{"formula": "MnRu2RhGa2", "sg": "C2/m", "xc": "GGA-PBEsol", "remark": "not the ground state", "volume per atom [Å³/atom]": 13}
{"formula": "Pd3Al", "sg": "Pm-3m", "xc": "EAM (force field)", "volume per atom [Å³/atom]": 15}